DFT results

Hf3ZrV4Sn4 (Amm2, no. 38)
functional: HSE03
remark: doubtful: the cells may differ in a second way, such as a distortion that only some of them made, so their differences needn't come from the stated change
D(E) averaged from about 0.4 eV below to about 0.4 eV above EF: 0.482 states/eV per atom